Calculated properties

the AlS bilayer was studied in r2SCAN+rVV10, where its kn equals 45.3 GPa/nm, its shear stiffness equals 11.2 GPa/nm and its z_min(upper-layer nuclei) − z_max(lower-layer nuclei) equals 3.28 angstrom.
bilayer Nb2SiTe4 was studied in r2SCAN+rVV10, where its kn equals 50.1 GPa/nm, its shear stiffness equals 15.4 GPa/nm and its z_min(upper-layer nuclei) − z_max(lower-layer nuclei) equals 3.43 angstrom.
Within r2SCAN+rVV10, the CaPSe₃ bilayer is found to have a kn of 37.6 GPa/nm, a shear stiffness of 13.8 GPa/nm and a z_min(upper-layer nuclei) − z_max(lower-layer nuclei) of 3.22 angstrom.
bilayer NbSe2 was studied in r2SCAN+rVV10, where its kn equals 72.0 GPa/nm, its shear stiffness equals 22.8 GPa/nm and its z_min(upper-layer nuclei) − z_max(lower-layer nuclei) equals 3.03 angstrom.
Within r2SCAN+rVV10, bilayer Ta2PtSe6 is found to have a kn of 61.3 GPa/nm, a shear stiffness of 23.0 GPa/nm and a z_min(upper-layer nuclei) − z_max(lower-layer nuclei) of 2.39 angstrom.
the ZrTe₃ bilayer was studied in r2SCAN+rVV10, where its kn equals 53.7 GPa/nm, its shear stiffness equals 13.7 GPa/nm and its z_min(upper-layer nuclei) − z_max(lower-layer nuclei) equals 3.31 angstrom.
bilayer Zr2SiAsTe2 was studied in r2SCAN+rVV10, where its kn equals 48.7 GPa/nm, its shear stiffness equals 24.5 GPa/nm and its z_min(upper-layer nuclei) − z_max(lower-layer nuclei) equals 3.13 angstrom.
Within r2SCAN+rVV10, the FeTe bilayer is found to have a kn of 39.7 GPa/nm, a shear stiffness of 27.6 GPa/nm and a z_min(upper-layer nuclei) − z_max(lower-layer nuclei) of 3.18 angstrom.
bilayer TaSe2 was studied in r2SCAN+rVV10, where its kn equals 67.2 GPa/nm, its shear stiffness equals 21.8 GPa/nm and its z_min(upper-layer nuclei) − z_max(lower-layer nuclei) equals 3.10 angstrom.